DFT results

adsorbed CH3C(C)CH species on the N-terminated (10-11) facet of ε-phase TaN | RPBE//rev-vdW-DF2 (remark: the same calculation in rev-vdW-DF2 missed its lab check) | ΔE_form (ref. CH4(g) and H2(g)): 4.38 eV
N on O's site in amorphous InGaZnO4 of low density (5.24 g/cm³), at an O site originally bonded to Ga at 1.91 Å, Zn at 1.95 Å, In at 2.17 Å, Fermi level at the conduction band minimum, against ½N2 and ½O2 | r2SCAN meta-GGA (remark: a learned potential made the glass; not checked against measurements, and a related check on crystals missed; one site in one model; the holes would rather be in the valence band) | ΔEf (charge +1): 6.14 eV
an interstitial N2 molecule in amorphous In-Ga-Zn oxide (In:Ga:Zn = 2:3:1), at a site beside a void where it rests at charge 0 as an N2 molecule, with N bonded to no metal, and N bonded to no metal, Fermi level at the conduction band minimum, against N2 gas | HSE06 (relaxed in HSE06) (remark: a learned potential made the glass; not checked against measurements; without dispersion; one site in one model) | ΔEf (charge 0): 1.43 eV
NH2NH adsorbed on the Ru(0001) surface with 1.9 preadsorbed EtCp ligands per nm², slab cell with a surface area of 1.59 nm² | RPBE//rev-vdW-DF2 (remark: the same calculation in rev-vdW-DF2 missed its lab check on clean surfaces) | ΔE_form (ref. NH3(g) and H2(g)): 1.62 eV
an O vacancy near the interface of amorphous Al2O3 on amorphous InGaZnO4, 4.2 Å into the amorphous Al2O3 from interface 2, at a site bonded to 3 Al, Fermi level at the VBM of amorphous InGaZnO4, against O2 molecules | HISS (remark: one site in one model; not converged with the cell's size; not checked against measurements) | ΔEf, charge state 0: 6.88 eV
flake-C13 adsorbed on Mo(321), flake-C13: three fused rings of six bare carbon atoms, around one that they share | rev-vdW-DF2 (remark: this method missed its lab check) | ΔE_form (ref. CH4(g) and H2(g)): 16.98 eV
interstitial O in non-crystalline In-Ga oxide of metal ratio In:Ga = 1:1, at a site where it rests at charge 0 as a peroxide ion, with O bonded to Ga at 1.93 Å, and O bonded to Ga at 1.87 Å, Ga at 1.91 Å, Fermi level at the conduction band minimum, against ½O2 | HSE06 (relaxed in HSE06) (remark: a learned potential made the glass; not checked against measurements, and a related check on crystals missed; one site in one model) | ΔEf (charge 0): 1.38 eV | ΔEf (charge -1): 0.54 eV | ΔEf (charge -2): -0.66 eV
one added water molecule (whole or as two hydroxyls) in amorphous In-Ga-Zn oxide (In:Ga:Zn = 1:4:1), at a site beside a void where it rests at charge 0 as a whole molecule, with O bonded to In at 2.31 Å, Fermi level at the conduction band minimum, against water vapour | HSE06 hybrid DFT (remark: a learned potential made the glass; not checked against measurements, and a related check on crystals missed; without dispersion; one site in one model) | ΔEf (charge 0): -0.01 eV